monoclinic TaSn₂SSe₅ (#8), ultrathin sheet, 2 layers thick by r2SCAN+D3(BJ)-ATM → N(E) within ~0.2 eV of EF 0.180 states/eV per atom
Ti6Ga2As (P-62m) by DFT (r2SCAN) → N(E) within ~0.2 eV of EF 0.734 states/eV per atom